Computed values

DFT-HSE06 run on anti-bixbyite cadmium nitride, treated as non-magnetic finished: volume = 16 Å³/atom
DFT-HSE06 run on Cs₄Ba₃Bi(CO₃)₄SeF₃ (space group Pm, no. 6) finished: calculated band gap = 1.8 eV